First-principles data

Crystal & Space group & Case & Functional & Remark & Result \\
\hline
sapphire (aluminium oxide) & - & interstitial molybdenum atom, charge +2, spin 1, about S6 symmetry, nucleus: O with 4 Al at 1.89 to 2.13 Å and 1 Mo at 2.07 Å, 2.07 Å from the atom with the most spin, mean of 6 alike & PBEsol on HSE06 geometries & - & isotropic hyperfine parameter a for ¹⁷O 0.89 MHz; ¹⁷O anisotropic hfi parameter (A∥ − a)/2 -2.52 MHz; CQ(¹⁷O) 1.36 MHz; Voronoi atomic spin population ρ 0.075 electrons \\
ferroelectric orthorhombic hafnium dioxide & - & complex formed by a substitutional carbon impurity at the oxygen site and a substitutional carbon impurity at the oxygen site, charge -1, spin 1/2, on the O site with 4 Hf at a mean 2.18 Å and the O site with 4 Hf at a mean 2.18 Å, about C1 symmetry, nucleus: O with 4 Hf at 2.12 to 2.22 Å, 2.83 Å from the atom with the most spin & r2SCAN on HSE06 geometries & the electron may be partly the host's own; in a test radical the isotropic part was over 25% off the all-electron value & isotropic hyperfine parameter a for ¹⁷O -7.05 MHz; ¹⁷O anisotropic hfi parameter (A∥ − a)/2 -1.74 MHz \\
monoclinic ZrO2 & P21/c & Sr on Zr's site next to Ta on Zr's site, charge 0, spin 1/2, about C1 symmetry, nucleus: O with 2 Zr at 2.04 to 2.10 Å, 1 O at 2.09 Å and 1 Sr at 2.38 Å, with the most spin & HSE06 hybrid DFT & this charge is never the stable one & isotropic hyperfine parameter a for ¹⁷O -55.9 MHz; ¹⁷O anisotropic hfi parameter (A∥ − a)/2 -88.2 MHz; CQ(¹⁷O) -8.80 MHz; asymmetry of the EFG tensor 0.27; Voronoi atomic spin population ρ 0.543 electrons; atomic s spin population ρs (PAW sphere) 0.011 electrons \\